Computed values

an isolated pair of neutral N and Fe atoms, lowest electronic state found, spin-unrestricted / scalar-relativistic CCSD(T) (remark: unlike r2SCAN's) / net number of unpaired spins (0.35 Å apart) 1 / net number of unpaired spins (0.4 Å apart) 1 / net number of unpaired spins (0.5 Å apart) 1 / net number of unpaired spins (1.3 Å apart) 1
neutral Sc atom interacting with a neutral Lu atom in vacuum, lowest electronic state found, spin-unrestricted / scalar-relativistic PBE0 (remark: unlike r2SCAN's) / net number of unpaired spins (1.8 Å apart) 0.00 / net number of unpaired spins (2 Å apart) 0.00